{"compound": "GeSc2Se2Te2", "space_group": "Imm2", "method": "PBEsol", "formation energy [eV per atom]": -0.98}
{"compound": "CaCdPb", "space_group": "P-62m", "method": "PBEsol", "volume [Å³ per atom]": 26.7}
{"compound": "InGaO3", "space_group": "R32", "system": "-1.5% biaxial strain parallel to (10-10)", "method": "HSE06@PBE", "calculated band gap [eV]": 2.98, "experimental value": "unstrained InGaO3 (β-Ga2O3 type, C2/m): band gap 3.3 eV (approximate)"}
{"compound": "Ni2VSi", "space_group": "Pmm2", "method": "PET-OMat-S (machine-learned potential)", "lowest optical phonon at the zone centre (negative if imaginary) [cm⁻¹]": 136.0}